{"formula": "CaHfRuO₆", "sg": "P3̄1c", "xc": "r²SCAN", "Vzz(O) [×10²¹ V/m²]": 4.72, "quadrupole asymmetry parameter for oxygen": 0.55, "O quadrupolar coupling magnitude [MHz]": 2.92, "max. NQR freq. (O) [MHz]": 0.833}
{"formula": "Sc₆Pd₅Sn", "sg": "Cmmm", "xc": "r²SCAN", "unscreened free-electron (Drude) plasma energy [eV]": 4.17, "lowest of the three principal unscreened plasma energies [eV]": 3.89, "lowest plasmon frequency [eV]": 12.25, "plasmonic quality factor −ε1/ε2 at 633 nm": 0.44, "percentage of solar radiation absorbed by an opaque slab [%]": 42, "daylight transmittance of a 10 nm film [%]": 53}
{"formula": "Mn₅SiC", "sg": "Cmcm", "expt.": "Mn5SiC (Cmc21): density = 6.67 g/cm³ (X-ray density, X-ray diffraction)", "xc": "r²SCAN", "rigidity modulus [GPa]": 97.4, "elastic modulus (E) [GPa]": 235, "Poisson ratio": 0.21, "crystallographic density Dx [g/cm3]": 6.69, "bulk modulus under hydrostatic loading [GPa]": 130, "universal anisotropic index": 0.27}
{"formula": "La8NSe4S3", "sg": "R-3m", "xc": "r2SCAN+rVV10", "colour parameter L*": 50, "a* value": 36, "CIE b*": 9, "CIE 1976 a,b chroma": 37}